{"formula": "CuAg₂SbTe₄", "sg": "Cmmm, orthorhombic", "xc": "r²SCAN", "cell volume per atom [Å3/atom]": 25}